First-principles data

Ag2In3Sn4 in C2/m
functional: r2SCAN
resistivity times mean free path along worst axis: 14.9 ×10⁻¹⁶ Ω m²

NiRh4ZnAl2 in P4/mmm, tetragonal
functional: r2SCAN
width of hyperbolic range: 0.00 eV
mean interband ε2 from 800 to 2500 nm: 31

Sc2HfTiAs4 in P2/m, monoclinic
functional: r2SCAN
mean Bader basin volume (Sc): 11.0 Å³
mean Bader basin volume (Hf): 13.9 Å³
mean Bader basin volume (Ti): 11.1 Å³
mean Bader basin volume (As): 27.3 Å³

elpasolite K2LiScF6 in Fm-3m, cubic
functional: r2SCAN
mean Bader charge (K): 0.89 e
mean Bader charge (Li): 0.92 e
mean Bader charge (Sc): 2.21 e
mean Bader charge (F): -0.82 e

BaCuScS3 in Cmcm, orthorhombic
functional: r²SCAN shifted to the HSE06 gap
refractive index at 589 nm (along a): 2.83
refractive index at 589 nm (along b): 2.65
refractive index at 589 nm (along c): 2.84

Ba3Mg4In2 in C2/m
functional: r2SCAN
wavelength (dip in reflectance): 520 nm
reflectance (dip in reflectance): 47 %

Fe3Ga in I4/mmm
functional: r2SCAN
computed band gap: 0.00 eV

TmNiAl2 in Cmcm, orthorhombic
functional: r2SCAN
formation energy: -0.70 eV/atom